Q: What does rev-vdW-DF2 give for ZrSn3Se8 in P-3m1?
A: The volume per atom is 26.1 Å³ per atom.

Q: What does MACE-MPA-0 (machine-learned potential) give for NiCoRe6 in P-6m2?
A: The volume per atom is 14.1 Å³ per atom.

Task: estimate the r2SCAN result for HgZn3Se4 in Pmm2 (Pmm2 ordering).
Answer: volume per atom 24.3 Å³ per atom

Q: What does PBEsol give for BiHfCa2O6 in P21/c?
A: The volume per atom is 13.5 Å³ per atom.

Q: What does PBEsol give for CsKNaP in P-3m1?
A: The volume per atom is 33.8 Å³ per atom.

Task: estimate the HSE06+D3 result for AsNO2F6 in C2/m (at p = 1 GPa).
Answer: volume per atom 12.4 Å³ per atom

Q: What does r2SCAN give for Zn3Cd2Se5 in I-4m2?
A: The volume per atom is 25.0 Å³ per atom.

Task: estimate the r2SCAN result for Ba3GeBr2 in Immm.
Answer: volume per atom 39.5 Å³ per atom

Task: estimate the PBEsol result for Cu2AuLa in R3m.
Answer: volume per atom 19.8 Å³ per atom

Q: What does HISS give for VRu3 in Pm-3m?
A: The volume per atom is 13.0 Å³ per atom.

Q: What does PBEsol give for AlV3N in Cmcm?
A: The volume per atom is 11.8 Å³ per atom.

Task: estimate the r2SCAN result for Al2Co5Ti3 in P4/mmm.
Answer: volume per atom 12.6 Å³ per atom

Q: What does rev-vdW-DF2 give for Y2CBrCl in P1?
A: The volume per atom is 22.7 Å³ per atom.

Task: estimate the MACE-MPA-0 (machine-learned potential) result for Al5Ni2Nb in I4/mmm.
Answer: volume per atom 13.8 Å³ per atom

Q: What does r2SCAN give for H6InGaN2F6 in Cm?
A: The volume per atom is 9.9 Å³ per atom.

Task: estimate the HSE06 result for Nb12TiTa2 in I4/m (-2.25% strain applied along the [001] axis).
Answer: volume per atom 17.7 Å³ per atom